Pb-site Sn (Sn_Pb) in MgPbF6 in R-3 (1 in 4) was studied in GW (G₀W₀@HSE06), where its calculated largest energy gap near the Fermi level equals 7.974 eV and its calculated ε(lowest unoccupied) − ε(highest occupied) equals 7.974 eV.
Within DFT-HSE06, a (110)-oriented surface of Sc2CoGa in Fm-3m (9.0 Å film) (remark: not the ground state; doubtful) is found to have an electron work function of 3.74 eV.
Within DFT-PBEsol, a neutral Ge-on-Pt antisite (Ge_Pt) in a sheet of Ge2PtS2Te2 (35-atom cell) is found to have a conduction band minimum below the vacuum level of 5.07 eV.
V5Al in Cmmm was studied in r²SCAN+D3(BJ), where its D(E) averaged from about 0.4 eV below to about 0.4 eV above EF equals 0.968 states/eV per atom.